Simulation summary

[HSE12s] Fe2Co2Ni in R3m, (11-20) surface, 6.2 Å film: calculated bandgap = 0.00 eV